crystal & symmetry & system & theory & remark & result & experiment \\
\hline
high-pressure clinoenstatite (MgSiO₃) & C2/c & under biaxial strain of +2% in the (100) plane & mBEEF & - & reflectance at 589 nm 5.714 %; 589 nm refractive index 1.628; extinction coefficient κ (λ = 589 nm) 0.000; 193 nm refractive index 1.841; extinction coefficient κ (λ = 193 nm) 0.033 & unstrained MgSiO3 (phase not stated): refractive index = 1.65 (at 589 nm) \\
orthorhombic Mg2 Sb3 V1 & Cmcm & - & r2SCAN & doubtful: a missing or small moment may come from starting with too little spin, or none & density 4.777 g/cm^3; mean nearest-neighbour distance 2.658 Å; lattice parameter a 12.54 Å; unit-cell parameter b 8.822 Å; c-axis lattice parameter 5.843 Å; V-site bond length averaged over the 4 nearest neighbours 2.542 Å & - \\